Within r2SCAN+rVV10, a single Cu adatom on W(110) with both in-plane lattice constants reduced by 3% is found to have a distance to the nearest W atom (at the easiest hop's saddle) of 2.48 Å, a height above the clean surface's outermost atom (at the easiest hop's saddle) of 2.08 Å, a Bader charge (at the easiest hop's saddle) of -0.13 e and a magnitude of its Hirshfeld spin moment (at the easiest hop's saddle) of 0.00 μB.